Computed values

We ran DFT-r2SCAN on the C–vacancy complex in Rh in Fm-3m, No. 225 (carbon uptake from CH4 with H2 evolution, at a site bordered by 5 Rh, counting the cost of creating the vacancy) (remark: not checked against measurements) and found that its E_sol (no ZPE) is 3.63 eV and its dissolution energy including zero-point vibrational energy is 3.06 eV.